First-principles data

| compound | symmetry | system | functional | remark | result |
|---|---|---|---|---|---|
| OH-terminated α-Al₂O₃(1-102) with terminal and bridging OH densities of 4.1 and 4.1 nm⁻², respectively | - | O atom (bonded to H and C, and to Al of the surface; accepting an H bond from O, donating an H bond to O) of intact adsorbed EtOH, adsorption density 0.82 nm⁻² | HSE06 ΔSCF on r2SCAN+rVV10 geometries | - | O 1s core-level binding energy (CLBE, from the surface's pre-adsorption vacuum level, aligned to one measured peak) 538.27 eV; O 1s binding energy shift relative to the substrate peak 2.51 eV |
| amorphous In-Zn-O with In:Zn = 2:1 | - | Zn atom (bonded to 5 O; to 4 O without the defect; 2.66 Å from the defect) at interstitial H (charge -1; as a hydroxyl; nearest metals Zn at 2.5 Å, Zn at 2.7 Å, In at 2.7 Å, In at 3.0 Å and In at 3.0 Å) | DFT-r2SCAN | not checked against measurements; a learned potential made the glass; the structure isn't a minimum in HSE06; it may ionize in a larger cell; metals trap two of the electrons, and in HSE06 such forms are almost never as stable as charge +1; includes a lasting rearrangement of the glass; without the cell's charged background, about 0.2 eV higher per unit of positive charge; with the core hole its sign may differ | initial-state chemical shift of the Zn 1s binding energy from its mean in the defect-free film -0.14 eV; initial-state chemical shift of the Zn 1s XPS binding energy from the same atom's defect-free value -0.19 eV |
| silicon vacancy close to the interface between a SiO₂ overlayer and 4H-SiC(1-100) | - | site bonded to 3 C + 1 O, 4H-SiC region, 1.1 Å from interface 2 | DFT-HSE06 | one site in one model; a metastable level; includes a wider rearrangement of the stack; its rebonding leaves an atom further out short of a bond; a broken-symmetry spin state; this method missed its lab check | Et − Ev (-1/-2), 4H-SiC 2.27 eV; -1/-2 ionization level below the CBM of 4H-SiC 0.87 eV; E(-1/-2) − EV, with EV of amorphous SiO₂ 4.77 eV; trap depth below the conduction band of amorphous SiO₂, -1/-2 transition 2.71 eV |
| pristine Cu(110) | - | ordered monolayer of the phosphonic acid C8H19O3P (R-PO(OH)2 → RPO3H* + ½ H2, R = octyl), coverage 4.46 molecules nm⁻², 2 per surface cell | rev-vdW-DF2 | not checked against measurements; a thicker slab binds a little more weakly | energy of reaction per attached molecule starting from the unfunctionalised substrate and the gas (negative if downhill) -2.56 eV; area-normalized reaction energy with respect to the uncoated substrate and the vapor (negative values favorable) -11.4 eV/nm² |
| In diffusion along the coincidence interface of Cu(111) with β-Si3N4(0001) | - | matched at 9:1 surface cells, rotated by 0°, Si3N4 strained by -0.3% and -0.3% | DFT-PBEsol | the same calculation in r2SCAN missed its lab check; an idealized interface | energy of the segregated solute minus that at its most stable site in bulk Cu -0.44 eV |
| initially bare InP(110), after adsorbing 16.3 Br per nm² | - | reaction HBr(g) → Br(surface) + 1/2 H2(g), 1.47 nm² cell | RPBE//r2SCAN+rVV10 | r2SCAN+rVV10 missed its lab check on metals; a lower structure may exist; a rebuilt layer, which a real surface needn't reach | cumulative average reaction energy up to this coverage, starting from zero -0.31 eV |
| HfO2 | Pca21 | C on O's site next to La on Hf's site, charge 0, spin 1/2, on the O site with 4 Hf at a mean 2.18 Å, about C1 symmetry, nucleus: O with 3 Hf at 2.01 to 2.22 Å, 2.81 Å from the atom with the most spin | DFT-HSE06 | the electron may be partly the host's own | oxygen-17 hyperfine interaction tensor eigenvalue closest to zero -3.90 MHz; principal component of A(¹⁷O) with the second-largest magnitude -4.10 MHz; principal component of A(¹⁷O) with the largest absolute value -15.3 MHz; core correction A1c to the ¹⁷O Fermi-contact hyperfine coupling 2.87 MHz |
| atomic H adsorbed on Ru(10-15) precovered with 1.2 dmpd per nm² | - | 1.69 nm² cell, dmpd: 2,4-dimethylpentadienyl | rev-vdW-DF2 | this method missed its lab check on clean surfaces | reaction energy of formation from gaseous H₂ -0.64 eV |
| hydroxylated anatase TiO₂(001) at a terminal OH coverage of 4.7 nm⁻² | - | surface Ti atom (bonded to 6 O; 1.5 Å below the adsorbate-free surface's top heavy atom) beside intact adsorbed SiH2Cl2, adsorption density 0.78 nm⁻² | r2SCAN ΔSCF on r2SCAN+rVV10 geometries | its lab check passed, but had no case like this; the real surface's full reconstruction is left out; partly dissociated, with a bond stretched by over 18%; less sure for a transition metal in a compound | Ti 2p3/2 binding energy shift relative to the substrate peak -0.15 eV; initial-state contribution to the Ti 2p3/2 core-level shift relative to the substrate peak -0.40 eV; core-hole screening contribution to the Ti 2p3/2 BE shift relative to the substrate signal 0.25 eV |
| Si₂N₂O (amorphous, surface groups per nm²: 1.7 NH₂, 3.4 OH, 3.4 NH) | - | etch step (*N)(*O)2SiF + HF(g) → (*N)(*O)SiF2 + *OH (HF breaking the Si-O back bond, with a neighbouring group of the surface as the proton's relay), initial Si coordination: F 1.59, O 1.62, O 1.62, N 1.70 Å, 1.62 Å bond broken, cell area 1.18 nm² | r2SCAN+rVV10 | one patch of a glass that a learned potential made; one site of one small amorphous model; the surface is metastable, as it has a lower form | vacuum-referenced highest occupied eigenvalue of the slab prior to the step -6.01 eV; E_LUMO (slab, before reaction, vs. vacuum) -1.52 eV |
| Ge(100)-(2×1):H, one H per surface dimer atom | - | reaction Ge-H* + InMe3 → Ge-Me* + InHMe2 (ligand's swap with surface hydrogen), periodic surface cell, 1.28 nm² | ωB97M-V//r2SCAN+rVV10 | not checked against measurements | binding energy before reaction (negative if bound) -0.60 eV; reaction energy from separated reactants to separated products -0.09 eV; E_rxn with the gaseous product still adsorbed, relative to the separated reactants -0.62 eV; desorption energy of the volatile product 0.53 eV |
| α-quartz SiO2 | P3221 | Sn on Si's site next to interstitial Cu, in its lowest form at each charge | DFT-HSE06 | the supercell may bias an open shell's anisotropy; not checked against measurements | P_min (q = +2, EF at VBM), lowest principal value of the elastic dipole tensor Pij (P > 0 for expansion) -3.1 eV; intermediate principal double-force moment of the defect (elastic dipole, positive = expansive), charge +2, Fermi level at the top of the valence band -0.3 eV; largest principal elastic dipole component, q = +2, Fermi level referenced to and set at the VBM (positive sign for lattice dilation) 8.7 eV |
| flat-held layered hexagonal Zn₀.₆₇Mg₀.₃₃O containing S substituents on 2.08% of anion sites | - | no applied stress, one SQS realization with cell contents Zn₃₂Mg₁₆O₄₇S | HSE06 on r2SCAN+rVV10 geometries | this method missed its lab check | calculated bandgap energy (counting any defect levels) 3.15 eV |
| interstitial hydrogen close to the interface of a-Al₂O₃ on 1L MoS₂ | - | 0.4 Å deep on the ML MoS₂ side of interface 2, +1 charge state bonded to 1 O, -1 charge state bonded to 1 Al | HSE06+D3(BJ) | one site in one model; not converged with the cell's size; its depth differs with its charge; this method missed its lab check | U_eff (q = 0) -2.99 eV |
| GaN(10-10), with one NH2 on each top Ga and one H on each top N, after replacing 2.0 NH2 per nm² by F | - | reaction NH2(surface) + HF(g) → F(surface) + NH3(g), 0.99 nm² cell | HSE06//r2SCAN+rVV10 | not checked against measurements | cumulative average reaction energy up to this coverage, starting from zero -1.00 eV; average reaction energy from 1.0 per nm² to this coverage -1.01 eV |
| pristine Ta(110) | - | ordered monolayer of the sulfonic acid C4H10O3S (R-SO3H → RSO3* + ½ H2, R = butyl) | r2SCAN+rVV10 on rev-vdW-DF2 geometries | this kind of calculation missed its lab check | molecular areal density of lowest energy per molecule (candidates 3.72, 4.35 and 5.21) 3.72 molecules/nm² |
| cobalt disilicide | No. 225 | Pt on Co's site near Co on Si's site | RPBE | not checked against measurements | formation energy relative to that of Pt on Si's site 0.17 eV |
| clean rutile GeO₂(110) slab | - | ordered monolayer of the sulfonic acid C6H6O3S (R-SO3H → RSO3* + H*, R = phenyl, H* on a surface anion) | rev-vdW-DF2 | this kind of calculation missed its lab check; sensitive to the slab's thickness; at one density or more, not every molecule is bonded to the surface; at one density or more, protons moved, so the layer isn't quite the equation's product | molecular areal density of lowest energy per molecule (candidates 2.8, 3.74 and 4.2) 2.80 molecules/nm² |
| amorphous In-Ga oxide (In:Ga = 1:2) | - | O atom (neighbours Ga at 1.79 Å (which has 4 O), In at 2.06 Å (4 O), In at 2.19 Å (6 O); 2.96 Å from the defect) at an O vacancy (charge +1; the missing O was bonded to 1 In and 2 Ga; nearest metals Ga at 2.0 Å, In at 2.0 Å, Ga at 2.5 Å, Ga at 3.0 Å and Ga at 3.4 Å) | LAK on r2SCAN geometries | a learned potential made the glass; this form is never the stable one in HSE06 | local s spin magnetization inside the PAW sphere 0.007 electrons; p-electron spin moment of the atom within its PAW sphere 0.052 electrons |
| single Ni impurity atom in low-density glassy SiO₂ | - | q = +2, midgap Fermi level, mean over the most stable site in each supercell | DFT-r2SCAN | not checked against measurements; the glass is a bond-switching model | solution energy with respect to elemental bulk Ni 4.44 eV; incorporation energy relative to an isolated Ni atom -0.16 eV |
| interstitial H near the β-Ga₂O₃(010)/a-SiO₂ interface | - | d = 1.6 Å from interface 2 into a-SiO₂, bonding: 1 O (q = +1), 1 Ga (q = -1) | HISS | one site in one model; includes a wider rearrangement of the stack; its depth differs with its charge; the same calculation in HSE06 missed its lab check | (+1/-1) CTL referenced to the VBM of β-Ga₂O₃ 4.02 eV |
| β-gallium sesquioxide | - | O–Ti defect pair (Oᵢ–Ti_Ga), charge 0, spin 1/2, on the Ga site with 6 O at a mean 2.00 Å, about C1 symmetry, nucleus: O with 3 Ga at 1.81 to 1.96 Å, 4.35 Å from the atom with the most spin | DD-PBE0 on HSE06 geometries | this charge is never the stable one | isotropic hyperfine interaction with the oxygen-17 nucleus -16.4 MHz; electron–nuclear dipolar coupling constant T for ¹⁷O (A∥ = A_iso + 2T) -4.78 MHz; ¹⁷O CQ 6.47 MHz; ∫(ρ↑ − ρ↓) dV over the atom's Voronoi cell 0.026 electrons |
| ruthenium monosilicide | No. 221 | Rh diffusion by exchange with a vacancy, Si-site species + V_Si pair, chemical-potential range cut off by elemental precipitation or spontaneous vacancies, stability against other compounds not imposed | DFT-r2SCAN | this method missed its lab check; an upper bound; diffusion in real samples may be far faster | activation energy of diffusion with equilibrium vacancies, Ru-rich 2.30 eV; activation energy of diffusion with equilibrium vacancies, Si-rich 2.57 eV |
| SrTiO₃ perovskite with 2 Na on Sr sites and 1 oxygen vacancy per 8 f.u. | - | stress-free P1 cell, most stable ordering found, pseudocubic frame with a ≤ b ≤ c, single-domain state at 0 K, strain held fixed | r2SCAN+rVV10 with PBEsol's Born charges and ε∞ | this method missed its lab check; seems to include a switch that may be irreversible; the cell is polar, so this may be a frozen ferroelectric's response; its symmetry isn't settled; omits the quantum motion that keeps real SrTiO3 non-polar | a-axis large-signal dielectric constant κ for a ±1 MV/cm field swing 186; field-induced polarization along a at 1 MV/cm (stiffer sense) 13.96 μC cm⁻²; energy storage density at 1 MV/cm along the a axis, in the stiffer sense 5.31 J/cm³ |